Computed values

## Y2CoRu3 (space group R-3m)
DFT-r2SCAN results
N(EF): 0.66 per eV per atom

## CdCrO4 (space group C2/m)
DFT-r2SCAN results
energy above the ground-state hull: 15 meV atom⁻¹
crystal binding energy relative to isolated atoms: 4.35 eV atom⁻¹
ρ: 4.33 g/cm³
measured: CdCrO4 (Cmcm): density = 4.42 g/cm³

## C10H8N2O3S (space group P-1, No. 2)
r²SCAN+rVV10 results
sulfur electric field gradient (Vzz): -1.33 ×10²¹ V/m²
ηQ(S): 0.84
S NQCC (absolute value): 2.23 MHz
S NQR frequency ν_NQR (highest line): 1.24 MHz

## RuTa2 (space group P-3m1, No. 164)
DFT-r2SCAN results
heat of formation: -0.33 eV atom⁻¹

## BaP3Pd3Sr (space group Immm, No. 71)
DFT-r2SCAN results
P–P nearest-neighbor distance: 2.24 Å
shortest Pd–P bond length: 2.46 Å
shortest Sr–Pd bond length: 3.17 Å
shortest Ba–P bond length: 3.28 Å

## B4Hf2Mo3 (space group Pnma, No. 62)
DFT-r2SCAN results
density of states at the Fermi level with spin-orbit coupling: 0.21 per eV per atom

## IrRh5Ti2 (space group Amm2, No. 38)
DFT-r2SCAN results
mean Bader charge on titanium atoms: 1.57 e
mean Bader charge on rhodium atoms: -0.47 e
mean Bader charge on iridium atoms: -0.77 e

## tysonite lanthanum(III) fluoride (space group P-3c1, No. 165)
DFT-HSE06 results
calculated bandgap: 9.78 eV
measured: band gap = 9.7 eV

## GeNiRu (space group Cm, No. 8)
DFT-r2SCAN results
3d-projected local density of states at the Fermi level per eV per nickel atom: 0.76
4d-projected local density of states at the Fermi level per eV per ruthenium atom: 0.95
4s-projected local density of states at the Fermi level per eV per germanium atom: 0.026
4p-projected local density of states at the Fermi level per eV per germanium atom: 0.13

## lithium europium tetraphosphate (LiEuP4O12) (space group C2/c, No. 15)
r²SCAN shifted to the HSE06 gap results
E_onset (direct absorption, α = 1/μm): 3.71 eV
calculated optical absorption onset relative to Eg: 0.03 eV
E_onset (direct absorption, α = 10/μm): 10.08 eV
coefficient of direct absorption for 589 nm light: 0.00 per μm
η_max of an ideal 0.5 μm thick solar cell (direct transitions only): 0.5 %

## Bi2CuSbSe5 (space group Cmc21)
r²SCAN+rVV10 shifted to the HSE06 gap results
refractive index for 589 nm light polarised parallel to the a-axis: 5.12
refractive index along the b axis at 589 nm: 5.06
refractive index at 589 nm for light polarized along c: 4.58

## CuMgO8S2 (space group P21/c, No. 14)
r²SCAN+U results
magnetization M: 0.00 μB/atom

## LaY3(BO3)4 (space group R32)
DFT-r2SCAN results
rate of change of the band gap with pressure: 55.6 meV/GPa
calculated derivative of the band gap with respect to ln V: -7.37 eV
calculated change in the smallest direct energy gap per unit volumetric strain: -7.37 eV
bulk modulus under hydrostatic loading: 133 GPa

## NiUZn (space group P-62m, No. 189)
DFT-r2SCAN results
6d-projected local density of states at the Fermi level per eV per uranium atom: 0.40
5f-projected local density of states at the Fermi level per eV per uranium atom: 1.01
3d-projected local density of states at the Fermi level per eV per nickel atom: 0.18
3d-projected local density of states at the Fermi level per eV per zinc atom: 0.009

## Cs4P2Pt (space group R-3m, No. 166)
r²SCAN+rVV10 results
phosphorus electric field gradient (Vzz): -6.50 ×10²¹ V/m²
ηQ(P): 0.01

## O7Si2SrZr (space group C2, No. 5)
DFT-r2SCAN results
Zr 4d electron count per atom (filled states): 1.7
Zr 4d-band center vs. VBM (occupied states): -3.19 eV
Si 3p electron count per atom (filled states): 0.9
Si 3p-band center vs. VBM (occupied states): -3.93 eV
O 2p electron count per atom (filled states): 5.1
O 2p-band center vs. VBM (occupied states): -2.27 eV